{"formula": "Ga₆In₂Y", "sg": "P6/mmm", "xc": "PET-OMat-S (machine-learned potential)", "elastic constant C44 [GPa]": 7.55, "polycrystalline Poisson's ratio ν (Hill average)": 0.403, "longitudinal wave velocity of the polycrystalline aggregate [km s⁻¹]": 3.091, "transverse wave speed cT in a polycrystalline solid [km s⁻¹]": 1.245, "Debye temperature from elastic wave velocities [K]": 151.2}
{"formula": "Ga₃In₃Sb₂As₄", "sg": "P3m1", "xc": "vdW-DF2", "elastic constant C44 [GPa]": 17.33, "polycrystalline Poisson's ratio ν (Hill average)": 0.265, "Vickers hardness predicted by an empirical model [GPa]": 2.960, "longitudinal wave velocity of the polycrystalline aggregate [km s⁻¹]": 3.585, "transverse wave speed cT in a polycrystalline solid [km s⁻¹]": 2.026, "Debye temperature from elastic wave velocities [K]": 211.8}
{"formula": "Ca2AlO4", "sg": "I4/mmm", "xc": "SevenNet-l3i5 (machine-learned potential)", "elastic constant C44 [GPa]": 45.99, "polycrystalline Poisson's ratio ν (Hill average)": 0.332, "longitudinal wave velocity of the polycrystalline aggregate [km s⁻¹]": 7.659, "transverse wave speed cT in a polycrystalline solid [km s⁻¹]": 3.842, "Debye temperature from elastic wave velocities [K]": 563.5}
{"formula": "LuNa₃Cl₆", "sg": "R3̄", "xc": "PET-OMAD-S+D3(BJ) (machine-learned potential)", "elastic constant C44 [GPa]": 13.19, "polycrystalline Poisson's ratio ν (Hill average)": 0.329, "longitudinal wave velocity of the polycrystalline aggregate [km s⁻¹]": 3.459, "transverse wave speed cT in a polycrystalline solid [km s⁻¹]": 1.746, "Debye temperature from elastic wave velocities [K]": 200.9}
{"formula": "Sn₂ZrTe₆", "sg": "P3̄m1", "xc": "r²SCAN+D3(BJ)", "elastic constant C44 [GPa]": 7.88, "polycrystalline Poisson's ratio ν (Hill average)": 0.277}
{"formula": "Hg₃Cd₄S₆Se", "sg": "R3m", "xc": "Stillinger-Weber (force field)", "elastic constant C44 [GPa]": 28.63, "polycrystalline Poisson's ratio ν (Hill average)": 0.283, "longitudinal wave velocity of the polycrystalline aggregate [km s⁻¹]": 4.120, "transverse wave speed cT in a polycrystalline solid [km s⁻¹]": 2.268, "Debye temperature from elastic wave velocities [K]": 256.2}
{"formula": "Y6NbS12", "sg": "R-3", "xc": "MACE-MPA-0 (machine-learned potential)", "elastic constant C44 [GPa]": 17.55, "polycrystalline Poisson's ratio ν (Hill average)": 0.374, "longitudinal wave velocity of the polycrystalline aggregate [km s⁻¹]": 4.604, "transverse wave speed cT in a polycrystalline solid [km s⁻¹]": 2.062, "Debye temperature from elastic wave velocities [K]": 241.6}
{"formula": "AgY₄Mg₃", "sg": "P4/mmm", "xc": "PET-MAD-S 1.6 (machine-learned potential)", "elastic constant C44 [GPa]": 36.27, "polycrystalline Poisson's ratio ν (Hill average)": 0.278, "longitudinal wave velocity of the polycrystalline aggregate [km s⁻¹]": 4.284, "transverse wave speed cT in a polycrystalline solid [km s⁻¹]": 2.377, "Debye temperature from elastic wave velocities [K]": 263.8}
{"formula": "SnMo₂C", "sg": "R3m", "xc": "PET-OMAD-S (machine-learned potential)", "elastic constant C44 [GPa]": 41.92, "polycrystalline Poisson's ratio ν (Hill average)": 0.359, "longitudinal wave velocity of the polycrystalline aggregate [km s⁻¹]": 5.083, "transverse wave speed cT in a polycrystalline solid [km s⁻¹]": 2.386, "Debye temperature from elastic wave velocities [K]": 328.5}
{"formula": "CaLaFe4Ge4", "sg": "P4/mmm", "xc": "MACE-MPA-0 (machine-learned potential)", "remark": "doubtful: it relaxed to a cell whose proportions differ from the given one's by over 8%", "elastic constant C44 [GPa]": 37.99, "polycrystalline Poisson's ratio ν (Hill average)": 0.305, "longitudinal wave velocity of the polycrystalline aggregate [km s⁻¹]": 4.208, "transverse wave speed cT in a polycrystalline solid [km s⁻¹]": 2.227, "Debye temperature from elastic wave velocities [K]": 287.4}
{"formula": "Al₃GaIn₃As₇", "sg": "R3m", "xc": "PET-OMAD-S+D3(BJ) (machine-learned potential)", "elastic constant C44 [GPa]": 25.13, "polycrystalline Poisson's ratio ν (Hill average)": 0.302, "Vickers hardness predicted by an empirical model [GPa]": 4.448, "longitudinal wave velocity of the polycrystalline aggregate [km s⁻¹]": 4.576, "transverse wave speed cT in a polycrystalline solid [km s⁻¹]": 2.435, "Debye temperature from elastic wave velocities [K]": 279.5}
{"formula": "Sc₂Ba₂O₅", "sg": "P4/mmm", "xc": "MACE-MPA-0 (machine-learned potential)", "elastic constant C44 [GPa]": 50.97, "polycrystalline Poisson's ratio ν (Hill average)": 0.319}
{"formula": "SnGa₂MgO₆", "sg": "R3", "xc": "SevenNet-0 (machine-learned potential)", "elastic constant C44 [GPa]": 56.98, "polycrystalline Poisson's ratio ν (Hill average)": 0.321, "longitudinal wave velocity of the polycrystalline aggregate [km s⁻¹]": 6.617, "transverse wave speed cT in a polycrystalline solid [km s⁻¹]": 3.401, "Debye temperature from elastic wave velocities [K]": 512.1}
{"formula": "HfYN₂", "sg": "R3̄m", "xc": "PET-OMat-S (machine-learned potential)", "elastic constant C44 [GPa]": 156.9, "polycrystalline Poisson's ratio ν (Hill average)": 0.210, "longitudinal wave velocity of the polycrystalline aggregate [km s⁻¹]": 6.454, "transverse wave speed cT in a polycrystalline solid [km s⁻¹]": 3.908, "Debye temperature from elastic wave velocities [K]": 547.8}
{"formula": "VTa₃C₂P₂", "sg": "P3̄m1", "xc": "PET-MAD-S 1.6 (machine-learned potential)", "elastic constant C44 [GPa]": 178.5, "polycrystalline Poisson's ratio ν (Hill average)": 0.245, "longitudinal wave velocity of the polycrystalline aggregate [km s⁻¹]": 5.929, "transverse wave speed cT in a polycrystalline solid [km s⁻¹]": 3.446, "Debye temperature from elastic wave velocities [K]": 484.8}
{"formula": "CuScTe2", "sg": "I-42d", "xc": "SevenNet-l3i5 (machine-learned potential)", "elastic constant C44 [GPa]": 12.22, "polycrystalline Poisson's ratio ν (Hill average)": 0.401, "longitudinal wave velocity of the polycrystalline aggregate [km s⁻¹]": 3.123, "transverse wave speed cT in a polycrystalline solid [km s⁻¹]": 1.272, "Debye temperature from elastic wave velocities [K]": 136.6}
{"formula": "GaZnFe₄N₂", "sg": "P6̄m2", "xc": "PET-OMat-S (machine-learned potential)", "remark": "doubtful: it relaxed to a cell whose proportions differ from the given one's by over 8%", "elastic constant C44 [GPa]": 70.69, "polycrystalline Poisson's ratio ν (Hill average)": 0.294, "longitudinal wave velocity of the polycrystalline aggregate [km s⁻¹]": 5.225, "transverse wave speed cT in a polycrystalline solid [km s⁻¹]": 2.821, "Debye temperature from elastic wave velocities [K]": 424.7}
{"formula": "Ga₂AgTa", "sg": "P4/mmm", "case": "keeping the TaCuGa₂ lattice", "xc": "PET-OMat-S (machine-learned potential)", "elastic constant C44 [GPa]": 96.06, "polycrystalline Poisson's ratio ν (Hill average)": 0.317, "longitudinal wave velocity of the polycrystalline aggregate [km s⁻¹]": 5.333, "transverse wave speed cT in a polycrystalline solid [km s⁻¹]": 2.759, "Debye temperature from elastic wave velocities [K]": 372.9}
{"formula": "LiRu₅Hf₄", "sg": "P4/mmm", "xc": "r2SCAN", "elastic constant C44 [GPa]": 45.26, "polycrystalline Poisson's ratio ν (Hill average)": 0.315, "longitudinal wave velocity of the polycrystalline aggregate [km s⁻¹]": 4.654, "transverse wave speed cT in a polycrystalline solid [km s⁻¹]": 2.418, "Debye temperature from elastic wave velocities [K]": 319.5}
{"formula": "GaCoOsZr", "sg": "F4̄3m", "xc": "optPBE-vdW", "elastic constant C44 [GPa]": 83.33, "polycrystalline Poisson's ratio ν (Hill average)": 0.321, "longitudinal wave velocity of the polycrystalline aggregate [km s⁻¹]": 5.082, "transverse wave speed cT in a polycrystalline solid [km s⁻¹]": 2.612, "Debye temperature from elastic wave velocities [K]": 351.6}
{"formula": "Pd₄Mo", "sg": "I4/m", "xc": "MACE-MPA-0 (machine-learned potential)", "elastic constant C44 [GPa]": 113.0, "polycrystalline Poisson's ratio ν (Hill average)": 0.321, "longitudinal wave velocity of the polycrystalline aggregate [km s⁻¹]": 5.132, "transverse wave speed cT in a polycrystalline solid [km s⁻¹]": 2.637, "Debye temperature from elastic wave velocities [K]": 354.3}
{"formula": "PdCuTi", "sg": "P6/mmm", "xc": "PET-OMAD-S (machine-learned potential)", "elastic constant C44 [GPa]": 13.13, "polycrystalline Poisson's ratio ν (Hill average)": 0.402, "longitudinal wave velocity of the polycrystalline aggregate [km s⁻¹]": 4.807, "transverse wave speed cT in a polycrystalline solid [km s⁻¹]": 1.943, "Debye temperature from elastic wave velocities [K]": 271.4}
{"formula": "IrReMoGe", "sg": "F4̄3m", "case": "keeping the MoMnIrGe lattice", "xc": "r2SCAN", "elastic constant C44 [GPa]": 42.47, "polycrystalline Poisson's ratio ν (Hill average)": 0.466}
{"formula": "Co₅Ti₃", "sg": "P4/mmm", "xc": "PET-OMat-S (machine-learned potential)", "elastic constant C44 [GPa]": 70.77, "polycrystalline Poisson's ratio ν (Hill average)": 0.316, "longitudinal wave velocity of the polycrystalline aggregate [km s⁻¹]": 5.830, "transverse wave speed cT in a polycrystalline solid [km s⁻¹]": 3.027, "Debye temperature from elastic wave velocities [K]": 432.9}